Calculated properties

copper dialuminide (CuAl<sub>2</sub>) (I4/mcm), copper monovacancy / r2SCAN + defect scattering theory (remark: not checked against measurements) / isotropic average of the dilute-limit defect resistivity per at.% 2.35 μΩ cm per at.% / residual resistivity increase per at.% of defects along [100], dilute limit 2.67 μΩ cm per at.% / out-of-plane (c-axis) residual resistivity per at.%, dilute limit 1.72 μΩ cm per at.%
bare, distorted (100) surface of cubic TaN, surface Ta atom (bonded to 5 N, and to C of the adsorbate; 0.5 Å below the adsorbate-free surface's top heavy atom) beside reacted CF4 (split into CF2 (on Ta) and 2 × F (on Ta)), adsorbed at a surface density of 0.65 × 10¹⁴ per cm² / PBEsol ΔSCF on r2SCAN+rVV10 geometries (remark: its lab check passed, but had no case like this; the thin slab distorts; the surface is metastable, as it has a lower form; the slab is probably too thin, so it may be 0.4 eV off; other products may be lower) / Ta 4f7/2 core-level shift with respect to the substrate line -0.60 eV
pair of neutral Li and Ru atoms in vacuum, lowest-energy electronic solution found, vs. two non-interacting atoms / scalar-relativistic PBE0 (remark: not checked against measurements) / interaction energy at a separation of 0.8 Å 61.12 eV / interaction energy at a separation of 0.9 Å 37.25 eV / interaction energy at a separation of 1 Å 22.61 eV / interaction energy at a separation of 1.1 Å 13.76 eV / interaction energy at a separation of 1.2 Å 8.494 eV / interaction energy at a separation of 1.3 Å 5.396 eV
single Cu adatom on one layer of pseudomorphic Nb on Mo(110) / r2SCAN+rVV10 (remark: the added element's arrangement is assumed) / adatom–Nb bond length (shortest) at the lowest-barrier diffusion transition state 2.54 angstrom / height above the topmost atom of the clean surface at the saddle point of the lowest-barrier hop 2.09 angstrom / Bader charge at the transition state for the most favourable hop -0.41 e / size of the adatom's Hirshfeld spin moment at the activated state of the easiest hop 0.00 μ_B